Ti on Al's site next to Zr on Al's site in wurtzite AlN in P63mc (charge +1, spin 1/2, about Cs symmetry, nucleus: Al with 4 N at 1.87 to 1.90 Å, 3.16 Å from the atom with the most spin, mean of 2 alike) was studied in DD-PBE0 on HSE06 geometries, where its ²⁷Al quadrupolar coupling constant equals 2.16 MHz and its atomic spin population (Voronoi partitioning) equals 0.003 electrons. Within PBEsol on HSE06 geometries, the Ca–Ge complex (Ca_Al–Ge_Al) in sapphire (alumina) (charge +1, spin 1/2, about C1 symmetry, nucleus: Al with 6 O at 1.80 to 2.18 Å, 2.18 Å from the atom with the most spin) is found to have a ²⁷Al quadrupolar coupling constant of -6.90 MHz and an atomic spin population (Voronoi partitioning) of -0.002 electrons.